DFT results

Q: What does r2SCAN give for monoclinic LiCrGe$_{2}$O$_{6}$(0 0 1) surface (C2/c, #15) (10.2 Å thin film)?
A: The VBM depth below vacuum is 6.16 eV.